DFT results

Formula; Symmetry; Case; Theory; Remark; Net p spin on the atom (in its PAW sphere) [electrons]
monoclinic zirconium oxide; -; La_Zr–N_O complex, charge +1, spin 1/2, on the O site with 3 Zr at a mean 2.09 Å, about C1 symmetry, nucleus: O with 1 N at 1.38 Å and 3 Zr at 2.29 to 2.33 Å, 1.38 Å from the atom with the most spin; HSE06; -; 0.094
sapphire (aluminium oxide); -; Mg_Al–Y_Al complex, charge +2, spin 3/2, about C1 symmetry, nucleus: O with 3 Al at 1.89 to 2.14 Å, with the most spin; HSE06; -; 0.597
monoclinic HfO2; P21/c; C on O's site next to Mg on Hf's site, charge -1, spin 1/2, on the O site with 3 Hf at a mean 2.08 Å, about C1 symmetry, nucleus: O with 1 C at 1.39 Å, 1 Mg at 2.12 Å and 2 Hf at 2.22 to 2.72 Å, 1.39 Å from the atom with the most spin; HSE06; this charge is never the stable one; 0.078